DFT results

Zn₂AgRu (P4/mmm, tetragonal) / r2SCAN / average DOS within approximately ±0.2 eV of the Fermi level 0.367 states/eV per atom / mean Fermi speed 4.852 10⁵ m/s / orientationally averaged unscreened plasma frequency 4.638 eV / ω_p (basal plane) 4.966 eV / c-axis unscreened plasma energy 3.903 eV / direction-averaged resistivity scaling figure of merit (ρ_0λ) 13.79 10⁻¹⁶ Ω m²